First-principles data

At the PET-OMat-S (machine-learned potential) level, CaIr2BP (space group I4mm) shows an elastic constant C44 of 60.20 GPa, a Poisson's ratio (Hill average) of 0.165, a longitudinal speed of sound in a polycrystal of 4.151 km/s, a transverse speed of sound in a polycrystal of 2.631 km/s and an elastic Debye temperature of 344.4 K.
According to MACE-MPA-0 (machine-learned potential), SnSi$_6$C (space group P$\bar{4}$2m, No. 111) has an elastic constant C44 of 32.34 GPa, a Poisson's ratio (Hill average) of 0.342, a Vickers hardness (empirical estimate) of 3.942 GPa, a longitudinal speed of sound in a polycrystal of 5.733 km/s, a transverse speed of sound in a polycrystal of 2.809 km/s and an elastic Debye temperature of 353.4 K.
At the PET-MAD-S 1.6 (machine-learned potential) level, Ti$_4$WPd$_3$ (space group P4/mmm, No. 123) shows an elastic constant C44 of 57.85 GPa, a Poisson's ratio (Hill average) of 0.414, a longitudinal speed of sound in a polycrystal of 4.540 km/s, a transverse speed of sound in a polycrystal of 1.742 km/s and an elastic Debye temperature of 234.8 K.
At the SOGGA11 level, IrAgCuAl (space group F-43m) shows an elastic constant C44 of 84.70 GPa and a Poisson's ratio (Hill average) of 0.416.
At the PET-OMAD-S (machine-learned potential) level, SrSn2Te3 (space group P-3m1) shows an elastic constant C44 of 39.94 GPa, a Poisson's ratio (Hill average) of 0.260, a longitudinal speed of sound in a polycrystal of 3.402 km/s, a transverse speed of sound in a polycrystal of 1.937 km/s and an elastic Debye temperature of 199.5 K.
According to rVV10, Hf2WS3Se3 (space group P3m1) has an elastic constant C44 of 13.70 GPa and a Poisson's ratio (Hill average) of 0.230.
According to PET-OMat-S (machine-learned potential), IrZnGa (space group P-62m) has an elastic constant C44 of 50.36 GPa, a Poisson's ratio (Hill average) of 0.356, a longitudinal speed of sound in a polycrystal of 4.199 km/s, a transverse speed of sound in a polycrystal of 1.983 km/s and an elastic Debye temperature of 269.3 K.
According to vdW-DF-C09, CaLaCuGa (space group F$\bar{4}$3m, No. 216) has an elastic constant C44 of 38.42 GPa, a Poisson's ratio (Hill average) of 0.284, a longitudinal speed of sound in a polycrystal of 4.158 km/s, a transverse speed of sound in a polycrystal of 2.284 km/s and an elastic Debye temperature of 265.1 K.